DFT results

formula & space group & system & theory & remark & defect formation energy [eV] \\
\hline
scandium copper aluminum oxide (ScCu$_{2}$AlO$_{4}$) & No. 164 & neutral v$_{Sc}$ defect, 32-atom host supercell, chemical potentials taken from the elemental phases & GGA-PBE & - & 10.2 \\
hafnium zirconium titanium nitride (HfZrTiN$_{3}$) & No. 156 & neutral v$_{Ti}$ defect, 24-atom host supercell, chemical potentials taken from the elemental phases & GGA-PBEsol & - & 3.6 \\
In2GaAlN4 & Pm & neutral Ga-on-Al antisite, 32-atom cell, from the pure elements & PBE+D3(BJ) & doubtful: it includes the strain energy of another functional's geometry & 1.6 \\
Ga2NbSbO8 & Cm & neutral Ga vacancy (site 2 of 2), 36-atom cell, from the pure elements & LDA & doubtful: it includes the strain energy of another functional's geometry & 10.0 \\
ordered ZnS$_{0.75}$Se$_{0.25}$ & No. 156 & neutral v$_{Zn}$ defect (site 4 of 4), 32-atom host supercell, chemical potentials taken from the elemental phases & GGA-PBEsol & doubtful: it includes the strain energy of another functional's geometry & 4.0 \\
zinc hafnium tin oxide (Zn$_{2}$HfSnO$_{6}$) & No. 146 & neutral v$_{Hf}$ defect, 40-atom host supercell, chemical potentials taken from the elemental phases & MACE-MPA-0 (machine-learned potential) & - & 15.3 \\
Ge9Si & R3m & neutral Ge vacancy (site 5 of 9), 30-atom cell, Si-rich & rSCAN & doubtful: it includes the strain energy of another functional's geometry & 2.9 \\
TaNbS4 & P-6m2 & neutral Nb-on-Ta antisite, 24-atom cell, from the pure elements & PET-OMat-S (machine-learned potential) & doubtful: it includes the strain energy of another functional's geometry & 0.1 \\